Simulation summary

We ran r²SCAN with HSE06 band edges on an oxygen-site vacancy in 1:2 ordered perovskite Ba3MgNb2O9 (6i site at (0.17, 0.83, 0.67), under the growth conditions most favorable for the defect) (remark: further charges may be stable) and found that its formation energy with Fermi level at valence band top (charge +2) is -6.11 eV, its formation energy with Fermi level at valence band top (charge +1) is -2.60 eV and its formation energy with Fermi level at valence band top (charge 0) is 1.34 eV.
We ran DFT (r2SCAN) on a (001) slab of As2CuGd [P4/nmm] (2 As termination above Gd) and found that its work function is 5.4 eV.
When SnV2Br6 [C2/m] is calculated with r²SCAN+U+rVV10, the exfoliation energy is 11.5 meV/Å², the exfoliation energy is 52 meV/atom and the exfoliation energy from a better stacking is 12.7 meV/Å².
We ran r²SCAN+rVV10 on the (100) surface of Bi(TeO3)I [P21/c] (ending in I over Te) and found that its cleavage energy is 20.8 meV/Å² and its tensile surface stress averaged over directions is 0.1 N/m.
We ran DFT (r2SCAN) on a (100) slab of MgCu2-type Al2Eu (a half layer of Al termination above Eu) and found that its moment within spheres of topmost atoms (Eu) is 6.99 μB.
When yttrium-site zirconium in GeTe4Y4 [C2/m] (4i site at (0.41, 0, 0.09)) is calculated with hybrid DFT (HSE06), the transition level above valence band (+1/0) is 0.17 eV and the transition level below conduction band (+1/0) is 0.00 eV.
We ran DFT (r2SCAN) on a (001) slab of GeNb5 [Cmmm] (a half layer of Nb2Ge termination above 3 Nb) and found that its tensile surface stress averaged over directions is 2.8 N/m.
When a (101) slab of Cu2InO4 [I4_1/a] (O termination above InO, from the bulk band edges) is calculated with DFT (r2SCAN), the ionization potential is 5.7 eV.